Computed values

formula & space group & theory & result \\
\hline
Sn$_{2}$PbSi & Pmm2 & PET-OMat-S (machine-learned potential) & bulk modulus B 38 GPa \\
WCoAs & P4/nmm & PBE & magnetization M 0.1 Bohr magnetons per atom \\